DFT results

compound, method, remark, reaction energy (electronic) [eV], Gibbs free energy of reaction at 200 °C and 1 bar partial pressure of each gas [eV], Gibbs free energy of reaction at 300 °C and 1 bar partial pressure of each gas [eV], Gibbs free energy of reaction at 400 °C and 1 bar partial pressure of each gas [eV]
reaction 1.321 MoSi2(s) + MoCl5(g) → 0.4643 Mo5Si3(s) + 5/4 SiCl4(g), rev-vdW-DF2, "this method missed its lab check, putting depositions too far uphill", -2.58, -2.65, -2.66, -2.68